DFT results

We ran r2SCAN+U on BaSr7Cu2Co6O24 (space group Amm2) and found that its Cu atomic magnetic moment μ(Cu) is -0.19 Bohr magnetons.

When AuNiPt4 (space group P4/mmm) is calculated with r²SCAN, the Ni atomic magnetic moment μ(Ni) is 1.09 Bohr magnetons.

We ran r²SCAN on CaCs3O8V2 (space group C2/m) and found that its V atomic magnetic moment μ(V) is -0.06 Bohr magnetons.

We ran r²SCAN on PuCl3 (space group P63/m) and found that its Pu atomic magnetic moment μ(Pu) is 4.79 Bohr magnetons.